Formula; Space group; Case; Method; Remark; Result
CrSe2; -; sheet; DFT (LDA); -; "electronic density of states near the Fermi level (within about 0.4 eV) 0.746 states/eV per atom; electron spin polarization in an energy window around E_F 78.32 %; highest spin magnetic moment among all atomic sites 2.403 μB"
ThIr2Si2; P4/nmm; neutral B interstitial, 30-atom cell; DFT-r2SCAN; -; electronic density of states near the Fermi level (within about 0.4 eV) 0.372 states/eV per atom
C15 ZrV2; Fd-3m; -; RPBE; doubtful; electronic density of states near the Fermi level (within about 0.4 eV) 1.827 states/eV per atom
WMoN2; Pmm2; -; DFT-PBE; -; electronic density of states near the Fermi level (within about 0.4 eV) 0.520 states/eV per atom
InSbTe3; R3m, rhombohedral; Br substitutional on Te (next to 3 Sb), doped with 16.7% bromine; DFT (LDA); -; electronic density of states near the Fermi level (within about 0.4 eV) 0.315 states/eV per atom
CoNiSi4; P4/mmm, tetragonal; -; DFT-PBE; doubtful; electronic density of states near the Fermi level (within about 0.4 eV) 0.200 states/eV per atom
C15 ZrCo2; -; Nb substitutional on Zr, doped with 12.5% niobium; DFT-r2SCAN; -; electronic density of states near the Fermi level (within about 0.4 eV) 1.216 states/eV per atom
C14 Laves phase TaCo2; -; -; r²SCAN+rVV10; -; "electronic density of states near the Fermi level (within about 0.4 eV) 1.270 states/eV per atom; electron spin polarization in an energy window around E_F -14.88 %; highest spin magnetic moment among all atomic sites 1.664 μB"
SrLiFeO3; P2/m, monoclinic; -; WC; -; "electronic density of states near the Fermi level (within about 0.4 eV) 0.210 states/eV per atom; electron spin polarization in an energy window around E_F -98.27 %; highest spin magnetic moment among all atomic sites 2.540 μB"
Zr2CuSe4; I41/amd; neutral Cu vacancy, 28-atom cell; DFT-PBEsol; -; electronic density of states near the Fermi level (within about 0.4 eV) 0.340 states/eV per atom
NbWS4; P-6m2, hexagonal; neutral S vacancy (next to 3 W), 24-atom simulation cell; GFN1-xTB (tight binding); -; electronic density of states near the Fermi level (within about 0.4 eV) 0.522 states/eV per atom
rock-salt LuS; -; -; WC; -; electronic density of states near the Fermi level (within about 0.4 eV) 0.398 states/eV per atom
VTi3Si4; Pmmm, orthorhombic; neutral vanadium on the Si site (site 1 of 2), 32-atom simulation cell; DFT-PBEsol; -; electronic density of states near the Fermi level (within about 0.4 eV) 0.694 states/eV per atom
VTaNbC3; P-1, triclinic; neutral Nb on the Ta site, 24-atom simulation cell; DFT-PBEsol; -; electronic density of states near the Fermi level (within about 0.4 eV) 0.399 states/eV per atom
ZrGa3; I4/mmm, tetragonal; -; DFT-r2SCAN; -; electronic density of states near the Fermi level (within about 0.4 eV) 0.269 states/eV per atom
B4N3As; Pmm2; Ge substituting for B (next to 4 N), 25% Ge; DFT-PBE; -; electronic density of states near the Fermi level (within about 0.4 eV) 0.114 states/eV per atom